At the r²SCAN+rVV10 level, a single ruthenium adatom at an A-type step, with its square microfacet, on Au(111) (remark: this method missed its lab check on barriers; the adatom is metastable, as it's lower once it enters or rearranges the surface) shows an energy barrier for adatom hops across the upper terrace of 0.176 eV, an E_d for hopping along the lower side of the step edge of 0.643 eV, a step-descent barrier by hopping, from the upper step edge of 0.586 eV, an E_ES (hopping), descent saddle relative to terrace saddle of 0.365 eV, a downhill exchange barrier at the step, from the upper edge of 0.011 eV and an ES barrier for descent by exchange, E_saddle(step) − E_saddle(terrace) of -0.210 eV.
At the r²SCAN+rVV10 level, a single aluminum adatom at an A-type step, with its square microfacet, on Mg(0001) (remark: this method missed its lab check on barriers; the adatom is metastable, as it's lower once it enters or rearranges the surface) shows an energy barrier for adatom hops across the upper terrace of 0.066 eV, an E_d for hopping along the lower side of the step edge of 0.533 eV, a step-descent barrier by hopping, from the upper step edge of 0.419 eV, an E_ES (hopping), descent saddle relative to terrace saddle of 0.353 eV, a downhill exchange barrier at the step, from the upper edge of 0.108 eV and an ES barrier for descent by exchange, E_saddle(step) − E_saddle(terrace) of 0.042 eV.
According to RPBE, an isolated Al adatom at the B-type step (triangular microfacet) on Hf(0001) (remark: the same calculation in r2SCAN+rVV10 missed its lab check on barriers) has an energy barrier for adatom hops across the upper terrace of 0.288 eV, an E_d for hopping along the lower side of the step edge of 0.418 eV, an E_ES (hopping), descent saddle relative to terrace saddle of 0.695 eV and an ES barrier for descent by exchange, E_saddle(step) − E_saddle(terrace) of -0.015 eV.
According to RPBE, a Cr monomer at a close-packed step on Ir(100) (remark: the same calculation in r2SCAN+rVV10 missed its lab check on barriers) has an energy barrier for adatom hops across the upper terrace of 0.740 eV, an E_d for hopping along the lower side of the step edge of 0.628 eV, a downhill exchange barrier at the step, from the upper edge of 1.221 eV and an ES barrier for descent by exchange, E_saddle(step) − E_saddle(terrace) of 0.529 eV.
According to RPBE, a Nb monomer at a close-packed step on V(110) (remark: the same calculation in r2SCAN+rVV10 missed its lab check on barriers) has an energy barrier for adatom hops across the upper terrace of 0.147 eV, a step-descent barrier by hopping, from the upper step edge of 1.400 eV, an E_ES (hopping), descent saddle relative to terrace saddle of 1.362 eV, a downhill exchange barrier at the step, from the upper edge of 0.138 eV and an ES barrier for descent by exchange, E_saddle(step) − E_saddle(terrace) of 0.100 eV.
According to GGA-PBEsol, a single chromium adatom at an A-type step, with its square microfacet, on Ru(0001) (remark: the same calculation in r2SCAN+rVV10 missed its lab check on barriers; functionals disagree on its spin) has an energy barrier for adatom hops across the upper terrace of 0.414 eV, an E_d for hopping along the lower side of the step edge of 0.710 eV, a step-descent barrier by hopping, from the upper step edge of 0.650 eV, an E_ES (hopping), descent saddle relative to terrace saddle of 0.491 eV, a downhill exchange barrier at the step, from the upper edge of 0.451 eV and an ES barrier for descent by exchange, E_saddle(step) − E_saddle(terrace) of 0.292 eV.
According to RPBE, a Mg monomer at a close-packed step on W(110) (remark: the same calculation in r2SCAN+rVV10 missed its lab check on barriers) has an energy barrier for adatom hops across the upper terrace of 0.226 eV, an E_d for hopping along the lower side of the step edge of 0.255 eV, a step-descent barrier by hopping, from the upper step edge of 0.508 eV and an E_ES (hopping), descent saddle relative to terrace saddle of 0.348 eV.
At the RPBE level, an isolated Nb adatom at the B-type step (triangular microfacet) on Al(111) (remark: the same calculation in r2SCAN+rVV10 missed its lab check on barriers; a lower site may have been missed; the adatom is metastable, as it's lower once it enters or rearranges the surface; it may sink or react before it hops) shows an energy barrier for adatom hops across the upper terrace of 0.117 eV.
According to GGA-PBEsol, an isolated Ni adatom at the B-type step (triangular microfacet) on Cu(111) (remark: the same calculation in r2SCAN+rVV10 missed its lab check on barriers) has an energy barrier for adatom hops across the upper terrace of 0.051 eV, an E_d for hopping along the lower side of the step edge of 0.392 eV, a step-descent barrier by hopping, from the upper step edge of 0.771 eV, an E_ES (hopping), descent saddle relative to terrace saddle of 0.718 eV, a downhill exchange barrier at the step, from the upper edge of 0.095 eV and an ES barrier for descent by exchange, E_saddle(step) − E_saddle(terrace) of 0.042 eV.
At the GGA-PBEsol level, an isolated Zr adatom at the B-type step (triangular microfacet) on Ti(0001) (remark: the same calculation in r2SCAN+rVV10 missed its lab check on barriers) shows an energy barrier for adatom hops across the upper terrace of 0.077 eV, an E_d for hopping along the lower side of the step edge of 0.404 eV, a step-descent barrier by hopping, from the upper step edge of 1.490 eV, an E_ES (hopping), descent saddle relative to terrace saddle of 1.409 eV, a downhill exchange barrier at the step, from the upper edge of 0.350 eV and an ES barrier for descent by exchange, E_saddle(step) − E_saddle(terrace) of 0.269 eV.
According to GGA-PBEsol, a single gold adatom at an A-type step, with its square microfacet, on Rh(111) (remark: the same calculation in r2SCAN+rVV10 missed its lab check on barriers) has an energy barrier for adatom hops across the upper terrace of 0.136 eV, an E_d for hopping along the lower side of the step edge of 0.443 eV, a step-descent barrier by hopping, from the upper step edge of 0.299 eV, an E_ES (hopping), descent saddle relative to terrace saddle of 0.145 eV, a downhill exchange barrier at the step, from the upper edge of 0.868 eV and an ES barrier for descent by exchange, E_saddle(step) − E_saddle(terrace) of 0.713 eV.
At the r²SCAN+rVV10 level, a single iron adatom at an A-type step, with its square microfacet, on Ni(111) (remark: this method missed its lab check on barriers) shows an energy barrier for adatom hops across the upper terrace of 0.079 eV, an E_d for hopping along the lower side of the step edge of 0.366 eV, a step-descent barrier by hopping, from the upper step edge of 0.705 eV, an E_ES (hopping), descent saddle relative to terrace saddle of 0.754 eV, a downhill exchange barrier at the step, from the upper edge of 0.426 eV and an ES barrier for descent by exchange, E_saddle(step) − E_saddle(terrace) of 0.474 eV.